At the DFT (r2SCAN) level, delafossite GaCuO2 (space group R-3m, rhombohedral) shows a density of 6.27 g/cm³, an energy above competing phases of -14 meV/atom and a cohesive energy of 4.58 eV/atom. Experimentally, it has a density of 6.034 g/cm³ (X-ray).
According to DFT (r2SCAN), Ca3Hg (space group Pnma) has a volume of 35.1 Å³/atom.
According to DFT (r2SCAN), WC-type ZrSe (space group P-6m2) has an energy of formation of -1.56 eV/atom.
According to DFT (r2SCAN), hexagonal Al2RaO4(0001) (space group P6_322, hexagonal) has a surface energy of 1.20 J/m2.
According to HSE06+D3, SnSe (space group Pnma) has a calculated band gap of 0.82 eV. Measurements on it find a band gap of 0.9 eV (approximate).
According to r²SCAN+rVV10, SrZn2Sb2 (space group P-3m1) has a mean linear thermal expansion at 300 K in the full quasi-harmonic approximation by r2SCAN of 14.7 10⁻⁶/K and a share of the positive part of the expansion at 300 K that modes with a negative Grüneisen parameter cancel, by r2SCAN with dispersion forces of 1 %.
At the r²SCAN+rVV10 level, rhombohedral ZnHgTeSe(11-20) (space group R3m, rhombohedral) shows an ionization energy of 5.49 eV.
At the Boltzmann equation in r²SCAN+rVV10 level, trigonal AgSb4Te7 (space group P-3m1, trigonal) (remark: relaxed again to a volume 8% larger than its try's) shows a share of the lattice thermal conductivity that is tunnelling between modes at 300 K by the Boltzmann equation in r2SCAN of 15.42 % and a mean width of the phonons, as a share of their frequency, at 300 K by the Boltzmann equation in r2SCAN of 3.22 %.
According to DFT (r2SCAN), rhombohedral Zr9Hf3O4(01-12) (space group R32, rhombohedral) has a surface energy of 2.08 J/m2.
According to HSE06 with spin-orbit coupling where it matters, over all directions, BaSnS2 (space group P21/c) has a mean electron mass of 0.63 m_e.
At the r²SCAN, for the best-conducting or the mean polarisation level, orthorhombic Pd3Te2 (space group Cmcm, orthorhombic) (remark: above a zero of ε1 at 2.78 eV that is too damped to count) shows an energy of the lowest plasmon for the best-conducting or the mean polarisation of 16.16 eV.
At the DFT (r2SCAN) level, orthorhombic ZnSiAsP (space group I2_12_12_1, orthorhombic) shows an energy of formation of -0.33 eV/atom.